Computed values

Formula, Symmetry, System, Functional, Remark, Result
V at an W site in a-W36Si14N50, -, mean over sites, PBEsol on r²SCAN geometries, not checked against measurements; a learned potential made the glass; sites were chosen for an easy hop of the host's atom, migration barrier into a neighboring W vacancy 1.03 eV
polar o-HfO2 with 6.25% of the cations replaced by Ce, -, "(001) film at +3% biaxial strain, one quasi-random Hf30Ce2O64 cell, uniform polarization reversal through the tetragonal structure", PBEsol, "not checked against measurements; the tetragonal structure is no minimum here, so the path may pass by others", "ΔE(reversed − initial), same dopant site occupancy 3.0 meV per formula unit; half the switched polarization along c 39.8 μC/cm2"
amorphous In-Ga oxide (In:Ga = 1:1), -, "Ga atom (with a share of the trapped electrons; neighbours O at 1.84, 1.94 and 2.02 Å; nearest metal In at 2.79 Å; 4.09 Å from the defect) at an O vacancy holding one H (charge -1; as H on metal; the missing O was bonded to 1 In and 2 Ga; nearest metals Ga at 1.7 Å, In at 2.0 Å, Ga at 3.0 Å, Ga at 3.5 Å and Ga at 3.5 Å)", HSE06 ΔSCF on r²SCAN geometries, "not checked against measurements; a learned potential made the glass; it may ionize in a larger cell; metals trap two of the electrons, and in HSE06 such forms are almost never as stable as charge +1; includes a lasting rearrangement of the glass; without the cell's charged background, about 0.2 eV higher per unit of positive charge", Ga 2p XPS binding energy shift vs. the mean over Ga atoms in the defect-free film -0.86 eV
aqueous-phase germanium–silicon bond oxidation of GeH(OH)2-SiH3 (a model cluster for SiGe) with H2O2 as the oxidant and F⁻ present, -, "3 further explicit waters, etchant at 1 mol/L, its parts already together, an alternative to the lowest path found, multistep oxidation", PBE0-D3(BJ)/SMD//B3LYP-D4, "this method missed its lab check; rough, as a constrained structure stands in for a saddle; ωB97M-V's barriers for Ge and SiGe are far above those from measured etch rates", Gibbs free energy barrier at 25 °C (largest rise from the reactants or any preceding minimum) 73.9 kJ mol⁻¹
reaction Ir(C2H4)2(Cp)* → Ir(cyclo[CCHCHCHCH])(C2H4)2* + H* on Ir(211) precovered with 7.7 NH per nm², -, 1.82 nm² cell, rev-vdW-DF2, this method missed its lab check on clean surfaces' barriers; any barrier to entering the layer is left out, "transition-state level on the energy profile, with the gas-phase reactant as zero -0.32 eV"
gas-phase protolysis WHCp2Cl + HCl → WCp2Cl2 + H2, -, -, ωB97X-D3(BJ), -, S(products) − S(reactants) at 298 K and 1 bar -34.1 J/(mol K); ΔZPE of reaction -7.9 kJ mol⁻¹
clean Mo(100) + 7.6 N/nm², -, "recoil ejection of N from the surface, kick along the outward normal to the N atom, which has 4 N-Mo bonds to the surface and lies 0.03 Å below the highest atom, 0.79 nm² cell at 0 K, one trajectory after a recoil of 7.563 eV", r²SCAN molecular dynamics, -, change in potential energy ΔU at t = 5.42 fs 1.20 eV; change in potential energy ΔU at t = 11.67 fs 3.42 eV; change in potential energy ΔU at t = 18.35 fs 5.11 eV; change in potential energy ΔU at t = 29.52 fs 6.23 eV; change in potential energy ΔU at t = 44.87 fs 6.68 eV; change in potential energy ΔU at t = 64.52 fs 6.84 eV
an O vacancy with added 2 H near the interface of orthorhombic HfO2(100) on amorphous SiO2, -, 0.3 Å into the orthorhombic HfO2 from interface 1, TASK, one site in one model; the same calculation in HSE06 missed its lab check, "trap energy above the o-HfO2 valence band maximum, +2/0 transition 3.57 eV"
Y2Si2O7 with an amorphous structure, -, "reaction Si-O + NH3 → Si-NH2 + H-O of one molecule with one Si-O bond, at one 1.64 Å bond picked as typical, with the attacked Si bonded to 4 O, and the leaving O to 1 Si and 2 Y at angles of 121° and 128° to the bond", r²SCAN on r²SCAN+rVV10 geometries, "barely checked against measurements; a learned potential made the glass; other bonds change too; probably about 0.2 eV too low, to judge by coupled cluster on molecules; the search is unsure in glasses with a metal; the highest of 4 saddles; the H passes by way of another atom; a higher saddle may lie on the way", transition-state energy relative to the gas-phase molecule and pristine glass 2.74 eV
monoclinic HfO2, P21/c, "Si on Hf's site next to a vacancy of O, on the O site with 3 Hf neighbours at a mean 2.08 Å, net spin 0 μB at charge 0 and 1 μB at charge -1", HSE06, "one vibration describes it poorly; from an extrapolated curve; such barriers missed their lab check, and real ones can be far lower", "ΔEb for electron capture, q = 0 (classical, from potential energy curves along the configuration coordinate) 0.06 eV; Marcus barrier for conduction-band electron capture by the 0 charge state 0.01 eV"
"otherwise clean Si0.5Ge0.5(001)(2×1) of an unrelaxed epilayer lattice-locked to silicon, −2.0% biaxial strain", -, "reaction PHC(CH3)3* → PC(CH3)3* + H* (decomposition of an adsorbed fragment; the group's H moves to a surface Ge atom that is three or more bonds from its site, and its P atom bonds to a surface Si atom that is two bonds from its site) at the two atoms of one dimer (Si-PHC(CH3)3 and Si-H), 2.36 nm² cell", transition-state theory on rev-vdW-DF2//r²SCAN+rVV10, "r2SCAN+rVV10 missed its lab check on barriers; may be too high, as neighbouring dimers tilt alike at a saddle; one random arrangement of the alloy", log10(k/s⁻¹) at 400 °C 6.2; log10(k/s⁻¹) at 600 °C 7.7; log10(k/s⁻¹) at 800 °C 8.7; log10(k/s⁻¹) at 1000 °C 9.4
alpha-quartz SiO2, P3221, "C on Si's site next to S on O's site, charge -1, spin 1/2, about C1 symmetry, nucleus: O with 1 C at 1.36 Å and 1 Si at 1.62 Å, 1.36 Å from the atom with the most spin", r²SCAN on HSE06 geometries, "a lower, rearranged state exists; in a test radical the isotropic part was over 25% off the all-electron value", isotropic hyperfine parameter a for ¹⁷O -19.6 MHz; uniaxial hyperfine constant b of the oxygen-17 nucleus (A∥ = a + 2b) -18.6 MHz
reaction Ru(dmpd)2* → Ru(CH3C(CH2)CHC(CH2)CH2)(dmpd)* + H* on Ru(10-15) precovered with 11.8 H per nm², -, "1.69 nm² cell, dmpd: 2,4-dimethylpentadienyl", optB88-vdW//rev-vdW-DF2, the same calculation in rev-vdW-DF2 missed its lab check on clean surfaces' barriers; it binds differently on the clean surface, "change in apparent activation energy relative to the clean surface, both measured from the gas phase 2.53 eV"
FE Hf0.5Zr0.5O2(111) (Pca2_1) between (111)-oriented iridium plates with no voltage across them, -, "6 cation planes thick, ordered alloy, fcc Ir strained to fit the film, abrupt single-domain model, polarization counted from cubic fluorite, polarized from bottom to top, with one O vacancy in the outermost layer at the bottom interface, one per 45 Å², neutral cell, planes counted from the interface that the polarization points away from", r²SCAN+rVV10, not checked against measurements, g(EF) for cation layer 1 0.072 per eV per cation; g(EF) for cation layer 2 0.0043 per eV per cation; g(EF) for cation layer 3 0.00023 per eV per cation; g(EF) for cation layer 4 0.00022 per eV per cation; g(EF) for cation layer 5 0.0041 per eV per cation; g(EF) for cation layer 6 0.068 per eV per cation
β-Si3N4(0001) with surface densities of 6.0 NH2/nm² and 6.0 NH/nm², -, "etch step (*N)2(*NH)Si(NH2) + HF(g) + HF(g) → (*N)(*NH)SiF(NH2) + *NH + HF(g) (HF breaking the Si-N back bond (to *N), with a second HF as the proton's relay), 1.50 nm² cell", ωB97M-V//r²SCAN+rVV10, not checked against measurements, "ΔE (separated reactants → separated products) 0.64 eV; reaction energy from the separated reactants to the separated products, at the best site found -0.28 eV; energy change from the separated reactants to the products as adsorbed, desorption not included 0.31 eV"
zirconium at the coincidence-lattice interface between Cu(111) and the Al-terminated (0001) face of wurtzite-structure AlN, -, "one solute atom per 0.72 nm², matched at 13:9 surface cells, rotated by 13.9°, AlN strained by -2.2% and -2.2%", r2SCAN, "not checked against measurements; an idealized interface, with no sites tried inside the AlN", "impurity segregation energy from substitutional solution in bulk copper, energetically most favourable site (negative if bound) -0.48 eV"
a-Ga-Zn-O (cation ratio Ga:Zn = 2:1), -, "O atom (bonded to 3 Ga; 3.85 Å from the defect) at interstitial H (charge +1; as a hydroxyl; nearest metals Ga at 2.3 Å, Ga at 2.5 Å, Ga at 2.5 Å, Ga at 2.7 Å and Zn at 2.8 Å)", r2SCAN, such values missed their lab check; a learned potential made the glass; includes a lasting rearrangement of the glass, ¹⁷O NMR quadrupolar coupling parameter C_Q 5.76 MHz; EFG tensor asymmetry 0.22
bare wurtzite ZnO(10-10), -, "ordered monolayer of the thiol C11H24OS (R-SH → RS* + H*, R = 11-hydroxyundecyl, H* on a surface anion), 3.98 molecules per nm², 2 per cell", rev-vdW-DF2, this kind of calculation missed its lab check, "height of the monolayer's topmost atom above that of the uncoated surface, excluding hydrogen atoms 12.3 Å"
bare (111)-oriented silver surface, -, "ordered monolayer of the carboxylic acid C13H10O2 (R-COOH → RCOO* + ½ H2, R = biphenyl-4-yl), 4.63 molecules per nm², 2 per cell", r²SCAN+rVV10 on rev-vdW-DF2 geometries, not checked against measurements, reaction energy per molecule relative to the uncoated surface and gas-phase molecules (negative = favorable) -1.27 eV; φ (uncoated substrate) 4.52 eV
substitutional Lu on the W site in freestanding 2H-WSe2 monolayer, -, -, HSE06, such values missed their lab check, donor level (0/+) above Ev -0.11 eV; donor level (0/+) below Ec 2.19 eV; ε(+1/0) − E_vac -5.58 eV; acceptor level (-/0) above Ev 0.91 eV; acceptor level (-/0) below Ec 1.17 eV; ε(0/-1) − E_vac -4.56 eV
cubic BAs, "F-43m, cubic", "vacancy-mediated germanium diffusion on the boron sublattice, path: the lowest for long-range travel, charge -2", HSE06, not checked against measurements, "minimum eigenvalue of ΔPij = Pij(saddle) − ⟨Pij(ground state)⟩, averaged over orientations, P being the elastic dipole tensor (positive for expansion) -4.2 eV; intermediate principal component of the activation elastic dipole, saddle point minus orientation-averaged ground state (positive if it expands the crystal) 1.3 eV; highest principal value of the activation elastic dipole tensor (saddle point minus orientation-averaged ground state, positive for expansion) 9.4 eV"
a-In-Zn-O (cation ratio In:Zn = 1:2), -, "O atom (neighbours Zn at 1.96 Å (which has 4 O), Zn at 2.09 Å (4 O), Zn at 2.10 Å (4 O), In at 2.21 Å (5 O); 3.03 Å from the defect) at an O vacancy (charge +2; the missing O was bonded to 4 Zn; nearest metals Zn at 2.0 Å, Zn at 2.4 Å, Zn at 2.8 Å, Zn at 2.8 Å and Zn at 3.1 Å)", LAK ΔSCF on r²SCAN geometries, "not checked against measurements; a learned potential made the glass; includes a lasting rearrangement of the glass; without the cell's charged background, about 0.2 eV higher per unit of positive charge", O 1s XPS binding energy shift vs. the mean over O atoms in the defect-free film 0.32 eV
cubic ordered ZnSe0.25S0.75, "P-43m, cubic", "chromium in an interstitial position, an ordered alloy", r²SCAN with HSE06 band edges, a lower state may be missing; a charge may not be stable, highest stable charge state 3 e
interstitial O atom close to the interface of HfO2/SiO2 with Si0.75Ge0.25(001) pseudomorphically strained to Si, -, "0.9 Å into the amorphous SiO2 from interface 1, the upper (001) face of Si0.75Ge0.25 against SiO2, bonded to 2 Si at charge 0, bonded to 2 Si at charge -2", HSE06, one site in one model; shallow levels aren't counted; the defect moves or rebonds away from this site; its depth differs with its charge, charge state with the lowest formation energy at every Fermi level in the Si0.75Ge0.25 gap -2 e